DFT results

[GGA-PBEsol] ScInAlN3 in No. 156: computed direct band gap = 2.181 eV
[GGA-PBE] GeSi5C5Sn in No. 146, +2% biaxial strain parallel to (0001), zero out-of-plane strain: me* = 0.37 mₑ
[SevenNet-0 (machine-learned potential)] Mg2CdWO6 in No. 44 (remark: without LO-TO splitting): highest Γ-point phonon frequency = 808 1/cm
[MACE-MPA-0 (machine-learned potential)] Sn3GeO8 in No. 65: V/N = 11.8 Å³/atom
[HSE] Rb2SnGeBr6 in No. 123, constrained to the Rb2SnGeI6 lattice: computed bandgap energy = 1.47 eV
[DFT-LDA] Si2GeC in No. 8, under uniaxial strain of +2% in the [010] direction: V/N = 14.7 Å³/atom
[DFT-LDA] Ge2Ga2O5 in No. 164 (remark: doubtful: it includes the strain energy of another functional's geometry): formation enthalpy = -1.36 eV atom⁻¹
[MACE-MPA-0 (machine-learned potential)] MgCuZn4O6 in No. 156, under biaxial strain of +1.5% in the (0001) plane: energy difference ΔE with respect to the unstrained lattice = 3.364 meV atom⁻¹, ⟨σ∥⟩ (tension positive) = 2.863 GPa